Simulation summary

Calculations on Cu5InO4 (space group C2/c) with DFT-r2SCAN yield a computed band gap of 0.52 eV.
With DFT-r2SCAN, we obtain for Mn9Rh9C2 (space group P4_2/m) a net moment of 2.00 μB/atom.
Calculations on Gd2ScGe2 (space group P4/mbm) with DFT-r2SCAN yield a volume of 23.4 Å³/atom.
Calculations on Mn2Co4SiAs(100) (space group P2_1/m) with DFT-r2SCAN yield a work function of 4.14 eV.
With r2SCAN+U, we obtain for post-spinel NaCrTiO4 a density of 4.33 g/cm³ and an energy above competing phases of -11 meV/atom.
With DFT-r2SCAN, we obtain for GAG (space group Ia-3d) a computed band gap of 4.81 eV. Experiment gives it an optical gap of 5.87 eV (garnet, UV/vis absorption).
Calculations on Zr2SnSe6 (space group P-31m) with r2SCAN+rVV10 yield a bulk modulus of 31 GPa.
With DFT-r2SCAN, we obtain for La3Pt2CuAu3 (space group P-62m) a volume of 22.1 Å³/atom.
With DFT-r2SCAN, we obtain for Ru3Pt3Ga (space group P-1) an energy of formation of -0.23 eV/atom.
With DFT-r2SCAN, we obtain for In7Si (space group P2_1/m) a density of 6.73 g/cm³, a cohesive energy of 2.65 eV/atom and a states at Fermi level of 0.42 per eV per atom.
Calculations on ditantalum silicide (space group I4/mcm) (spin polarization neglected) with DFT-r2SCAN yield an energy of formation of -0.61 eV/atom. Experimentally, Ta2Si (I4/mcm) has a formation enthalpy of -0.438 eV/atom (298 K).
With r2SCAN+rVV10, we obtain for Bi2IrVTe6 (space group P2_1/c) a largest atomic moment of 2.06 μB, a magnetisation of 0.00 T and a lead of parallel spins over the best other order of -11 meV per magnetic atom.
Calculations on Ti2GeO5 (space group P21/c) with r2SCAN+U+rVV10 yield a net moment of 0.00 μB/atom.
Calculations on MgPd5P4 (space group P2_1/c) with r2SCAN+rVV10 yield an energy of formation of -0.52 eV/atom.
With DFT-r2SCAN, we obtain for SrZnSn5 (space group Cc) a net moment of 0.00 μB/atom.
Calculations on V2GaSn (space group I4/mcm) with DFT-r2SCAN yield an energy of formation of -0.05 eV/atom.
With r2SCAN+rVV10, we obtain for Cu4AuPO4 (space group P-1) a density of 7.22 g/cm³, an energy above competing phases of 100 meV/atom, a cohesive energy of 4.55 eV/atom and a states at Fermi level of 0.10 per eV per atom.
Calculations on Cr3GaC (space group Pm-3m) with DFT-r2SCAN yield a net moment of 1.48 μB/atom.
Calculations on manganese bismuthide (space group P4/mmm) with DFT-r2SCAN yield a bulk modulus of 50 GPa.
With r2SCAN+rVV10, we obtain for YCr2As3 (space group I4/mmm) an energy of formation of -0.44 eV/atom.
With DFT-r2SCAN, we obtain for Nb2Fe3Si (space group P6_3/mmc) a shear modulus of 109 GPa and a Young's modulus of 272 GPa.
Calculations on ZnNi2O4 (space group I4_1/a) with r2SCAN+U yield a volume of 9.8 Å³/atom.
With DFT-HSE06, we obtain for Na3FeSc2Ir2O9 (space group R3m) a computed band gap of 1.51 eV.
With DFT-r2SCAN, we obtain for beryllia (space group Pbca) a density of 2.92 g/cm³ and a cohesive energy of 6.27 eV/atom. As measured, BeO (P63mc) has a density of 3.02 g/cm³ (theoretical density) and a cohesive energy of 6.12 eV per atom (heats of formation).